DFT results

| Crystal | Symmetry | System | Functional | Remark | Result |
|---|---|---|---|---|---|
| Co2Pd2Ni | I4mm | (110) surface, 7.4 Å film | r²SCAN | - | average nearest-neighbor distance 2.431 angstrom; z_max − z_min of the slab's atomic positions 5.923 angstrom; minimum distance between any two atoms 2.344 angstrom |
| Nb2Co2GaSb | I-42d | - | PBEsol | doubtful | effective mass of electrons 0.26 mₑ |
| ordered Ti0.5Zr1.5Pd | P4mm | - | PET-OMAD-S (machine-learned potential) | - | bulk modulus B_0 126 GPa |
| BaAg2Zn2 | I4/mmm | (100) surface, 7.1 Å thick layer | TM | doubtful: it includes the strain energy of another functional's geometry | surface energy γ 0.84 J m⁻² |
| Cs2TlAs | Amm2 | - | PBEsol | - | volume per atom 42.4 Å³/atom |
| Pb4CdTe5 | C2/m | (100) surface, 3.9 Å thick layer | HSE06 | - | calculated bandgap energy 0.41 eV |
| Nb2VSe4 | C2/m | (010) surface, 3.4 Å thick layer | HSE06 | not the ground state | net magnetic moment μ 0.43 μ_B/atom |
| Zr2Co12Si7 | P-6 | Ga_Si (site 1 of 3), 1 of 14 replaced | r²SCAN | doubtful: the moment doesn't fit the electron count, so bands are partly filled on this k-mesh | net magnetic moment of the simulation cell (spin only) 9.143 Bohr magnetons; maximum spin magnetic moment on a single atom 1.227 Bohr magnetons |
| RbMnVCl6 | P312 | (11-20) surface, 9.5 Å thick layer | LDA | - | DOS within ~0.2 eV of E_F 0.480 states/eV per atom; spin polarization around the Fermi energy 100 %; maximum spin magnetic moment on a single atom 4.341 Bohr magnetons |
| Ti12ZnGa3 | P4/mmm | neutral V_Ti (site 2 of 5), 32-atom supercell | r²SCAN | - | DOS within ~0.4 eV of E_F 1.059 states/eV per atom |
| Al5As4Sb | Imm2 | neutral Sb-on-Al antisite (next to 4 As), 30-atom cell, from the pure elements | PET-OMat-S+D3(BJ) (machine-learned potential) | - | E_form 2.27 eV |
| Ba2SnSb2 | C2/m | - | LDA | - | DOS within ~0.4 eV of E_F 0.430 states/eV per atom |